1. an O vacancy near the interface of amorphous SiO2 on amorphous InGaZnO4 (model 2), 3.2 Å into the amorphous InGaZnO4 from interface 1: TASK (remark: one site in one model; shallow levels aren't counted; a nearby site is lower; a lower state of another sort isn't counted; a lower structure may be missing) stable charge state q at E_F = E_V (amorphous InGaZnO₄) 2 e, q at E_F = E_CBM of amorphous InGaZnO₄ 0.00 e